Simulation summary

Task: estimate the HSE06 result for an As vacancy near the interface of HfO2 on In-terminated InAs(001) (1.9 Å into the InAs from interface 1, the upper cation-terminated (001) face of InAs against HfO2, at a site bonded to 4 In) (remark: one site in one model; one charge is only metastable; this method missed its lab check).
Answer: optical (vertical) defect level for charge +2 → +3, referenced to the valence band edge of InAs -0.38 eV, E_rel (q: +2 → +3, after the vertical transition) 0.70 eV and offset ΔQ of the potential energy minima in the configuration coordinate diagram, +3/+2 9.9 amu^½ Å